Computed values

Task: estimate the r²SCAN result for CdPbHg4Zn2Te8 (space group Cm).
Answer: hole effective mass (harmonic mean over directions) 0.234 m0

Task: estimate the PBEsol result for K2SnBrI3 (space group I4mm).
Answer: hole effective mass (harmonic mean over directions) 0.112 m0

Q: What does PBEsol give for NaYSn2O6 (space group P4/mmm) (at the lattice parameters of NaLaSn2O6)?
A: The hole effective mass (harmonic mean over directions) is 1.631 m0.

Task: estimate the HSE12 result for beta-O (space group R-3m).
Answer: hole effective mass (harmonic mean over directions) 4.080 m0 and largest on-site spin moment 0.660 μB

Task: estimate the PBEsol result for InAlSb2 (space group R3m) (-2% isotropic strain within the (0001) plane).
Answer: hole effective mass (harmonic mean over directions) 0.086 m0, total energy per atom referenced to zero strain 8.307 meV atom⁻¹ and mean in-plane normal stress in the tension-positive convention -2.140 GPa

Q: What does HLE16 give for AgCuAlInSe4 (space group I-4)?
A: The hole effective mass (harmonic mean over directions) is 0.501 m0.

Task: estimate the r²SCAN result for InSbF6 (space group C2/m) (+3% uniaxial strain parallel to [100]) (remark: doubtful).
Answer: hole effective mass (harmonic mean over directions) 1.265 m0

Q: What does r²SCAN give for AgGaTe2 (space group I-42d) (+1% isotropic strain within the (001) plane)?
A: The hole effective mass (harmonic mean over directions) is 0.166 m0, the total energy per atom referenced to zero strain is 0.843 meV atom⁻¹ and the mean in-plane normal stress in the tension-positive convention is 0.459 GPa.

Task: estimate the PBEsol+D3 result for MgSnN2 (space group Cm) (remark: doubtful).
Answer: hole effective mass (harmonic mean over directions) 1.423 m0

Task: estimate the r2SCAN+D3(BJ) result for AlGeTe3 (space group P-31m) (remark: doubtful).
Answer: hole effective mass (harmonic mean over directions) 0.319 m0

Task: estimate the r²SCAN result for Ba2In2O5 (space group C2/m) (remark: doubtful).
Answer: hole effective mass (harmonic mean over directions) 1.527 m0

Q: What does LDA give for Be2BO3H (space group R-3c)?
A: The hole effective mass (harmonic mean over directions) is 1.408 m0.